Simulation summary

Within transition-state theory on r²SCAN+rVV10, H2 adsorbed on a full inhibitor layer of acetylacetone (enol) (bound by Hacac + OH* → C5H7O2* + H2O; 2.5 per nm²) on disordered RuO2 layer on Ru(0001), with 3.8 OH per nm² (a model of ruthenium's native oxide) (1.57 nm² cell, gas at 10 Pa) (remark: this method missed its lab check on layers' densities and losses; may be too slow, as its settled product isn't used; one patch of a glass that a learned potential made) is found to have a log10 of the equilibrium fractional coverage by the intact molecule, ignoring reactions (250 °C) of -7.6.